An F atom (bonded to 2 Hf of the surface) of reacted BF3 (split into BF2 (on Hf and O) and F (on Hf)) on clean monoclinic HfO2(001) surface (at a coverage of 0.95/nm²) was studied in r²SCAN+rVV10 (remark: the surface is metastable, as it has a lower form; other products may be lower), where its shortest bond length F-Hf (to the surface) equals 2.06 Å, its longest bond length F-Hf (to the surface) equals 2.19 Å and its height above the adsorbate-free surface's top heavy atom equals 0.3 Å.